According to the study of doping limits (r2SCAN+rVV10, against HSE06's band edges), Tl2ThTe3 [C2/m] has an E_C − E_F at the n-type doping limit of 0.44 eV and a p-type dopability limit above the valence band edge of -0.20 eV.
According to the study of doping limits (r2SCAN, against HSE06's band edges), CdBeS2 [Pna2_1] has an E_C − E_F at the n-type doping limit of 0.45 eV and a p-type dopability limit above the valence band edge of -0.09 eV.
At the the study of doping limits (r2SCAN+rVV10, against HSE06's band edges) level, Hg4CdTe5 [I-4m2] shows an E_C − E_F at the n-type doping limit of -0.56 eV and a p-type dopability limit above the valence band edge of -0.31 eV.
According to the study of doping limits (r2SCAN, against HSE06's band edges), RbAuO2 [Cmcm] has an E_C − E_F at the n-type doping limit of -0.09 eV and a p-type dopability limit above the valence band edge of 0.53 eV.